Task: estimate the DFT-HSE06 result for H occupying a lattice O site in a metal/oxide/metal stack of monoclinic HfO2(010) with Mo(110) contacts and a surplus of 5.6 O atoms per nm² (in monoclinic HfO2, 9.8 Å from the outermost electrode layer at interface 1, site with 3 Hf nearest neighbours, areal density 9.4×10¹³ cm⁻²) (remark: one site in one model).
Answer: charge state at the electrode's Fermi level 1 e, number of Bader electrons that the electrode gains from the defect 0.38, length of the H atom's shortest bond, to Hf 2.11 Å and Bader charge of the H atom -0.64 e

Q: What does LAK give for Al on Hf's site in a stack of monoclinic HfO2(010) between TiN(001) electrodes (10.7 Å from the electrode's outer plane at interface 1, in the monoclinic HfO2, at a site bonded to 7 O, 9.4×10¹³ per cm²) (remark: one site in one model)?
A: The charge state at the electrode's Fermi level is -1 e, the number of Bader electrons that the electrode gains from the defect is -0.47 and the Bader charge of the Al atom is 2.60 e.

Task: estimate the DFT-r2SCAN result for an O vacancy in a stack of amorphous HfO2 between W(110) electrodes with 6.2 more O per nm² (5.6 Å from the electrode's outer plane at interface 2, in the amorphous HfO2, at a site bonded to 4 Hf, 8.8×10¹³ per cm²) (remark: one site in one model; only metastable here).
Answer: charge state at the electrode's Fermi level 0.00 e, number of Bader electrons that the electrode gains from the defect 0.08 and shortest distance across the vacancy, Hf-Hf 3.03 Å